Calculated properties

| compound | space group | system | theory | remark | result |
|---|---|---|---|---|---|
| polar orthorhombic (Pca21) HfO2 with Y on 6.25% of the cation sites and V on 6.25% of the cation sites | - | stress-free, one SQS (Hf28Y2V2O64), homogeneous switching, polar layers become spacers and spacers become polar | DFT (LDA) | not checked against measurements; another path to the same state is lower | switching barrier 93.5 meV per formula unit |
| MoI4 adsorbed on Si-terminated Mo3Si(110) precovered with 5.9 I per nm² | - | 1.35 nm² cell | r2SCAN+rVV10//rev-vdW-DF2 | the same calculation in rev-vdW-DF2 missed its lab check on clean surfaces; it may split as it lands; it binds differently on the clean surface | change in adsorption energy from the clean surface (positive if weaker) 3.21 eV |
| monoclinic zirconia | P2_1/c, no. 14 | defect pair of a germanium dopant on a zirconium site and a carbon dopant on an oxygen site (Ge_Zr–C_O), charge +4, at a 3-fold site of O, C1 symmetry, local vibrational mode: the 3rd highest of 3 | DFT (r2SCAN) | - | share of the mode's kinetic energy (on an O 1.28 Å from the defect's C) 0.40; share of the mode's kinetic energy (on an O 1.26 Å from the defect's C) 0.35; share of the mode's kinetic energy (on the defect's C) 0.21 |
| 4H-silicon carbide | P6_3mc, no. 186 | defect pair of a magnesium dopant on a silicon site and a fluorine dopant on a carbon site (Mg_Si–F_C), 4H polytype, charge 0, spin 1/2, on the hexagonal site of C and the quasi-cubic site of Si, about C1 symmetry, nucleus: Mg with 1 F at 2.06 Å and 3 C at 2.06 to 2.07 Å, part of the defect, 3.26 Å from the atom with the most spin | PBEsol on HSE06 geometries | this charge is never the stable one | quadrupole coupling eQVzz/h of ²⁵Mg 21.0 MHz; net spin on the atom (in its Voronoi cell) 0.029 electrons |
| a-InGaO (In:Ga = 1:5) | - | O atom (bonded to 1 In and 2 Ga; 3.91 Å from the defect) at an O vacancy (charge +2; the missing O was bonded to 3 Ga; nearest metals Ga at 1.4 Å, Ga at 2.2 Å, Ga at 2.4 Å, Ga at 3.4 Å and Ga at 3.5 Å) | HSE06 on r2SCAN geometries | such values missed their lab check; a learned potential made the glass; the structure isn't a minimum in HSE06; includes a lasting rearrangement of the glass | quadrupole coupling C_Q of ¹⁷O 5.37 MHz |
| clean Ir(111) | - | band of the C-H stretch of CH3 bonded to O (the 3rd highest in wavenumber of 3 such; one mode per cell) at the reacting site before the step OMe* + H* → MeOH (earlier: MeOH dissociates at a bond to H), 1.0 nm² supercell | r2SCAN+rVV10 | - | mean length of the stretching bonds 1.111 Å; Cartesian force constant between the bond's two atoms (along the bond) 24.0 eV/Å² |
| non-crystalline InGaZnO4 formed by cooling at 270 kelvin per picosecond | - | Zn atom (bonded to 4 O; 1.96 Å from the defect) at an O vacancy with one H 2.1 Å away (charge -1; as H on metal; the missing O was bonded to 1 Ga and 3 Zn; the metals nearest to the vacant site are Ga at 1.7 Å, Zn at 1.8 Å, Zn at 2.0 Å, Zn at 2.6 Å and Zn at 2.7 Å) | HSE06 on r2SCAN geometries | such values missed their lab check; a learned potential made the glass; it may ionize in a larger cell; metals trap two of the electrons, and in HSE06 such forms are almost never as stable as charge +1; includes a lasting rearrangement of the glass | quadrupole coupling C_Q of ⁶⁷Zn 29.2 MHz |
| AlN (aluminum nitride) | - | antimony dopant on a nitrogen site (Sb_N), N↑ − N↓ equivalent to 0 μB at q = +6 and 1 μB at q = +5 | hybrid DFT (HSE06) | one charge is never the lowest (negative U); an unsure charge correction; such barriers missed their lab check, and real ones can be far lower | classical capture barrier from the configuration-coordinate curves (hole capture at charge +5) 0.01 eV; Marcus capture barrier (hole capture at charge +5) 0.02 eV |